YZrAs2 (R-3m) by PBEsol → incompressibility 105 GPa
NaGaSe2S (Cm) by PET-OMAD-S (machine-learned potential) → V/N 23.2 Å3/atom
wurtzite AlAs (P63mc), -2.4% uniaxial strain along [0001] by r2SCAN → avg. transverse strain εT 0.464 %
HfPdCu (P4/nmm) by PET-OMat-S (machine-learned potential) → V/N 16.3 Å3/atom
VCo2 (Immm) by r2SCAN (remark: doubtful) → magnetic moment 0.79 μB per atom
lonsdaleite (C) by r2SCAN → computed electronic band gap 3.60 eV [experiment: C (diamond, Fd-3m): band gap 5.33 eV]
Mg3Sn3Zn2O8 (P4mm) by mTASK → computed min. direct gap 2.721 eV
CsMgBeI5 (P1) by r2SCAN → computed min. direct gap 4.447 eV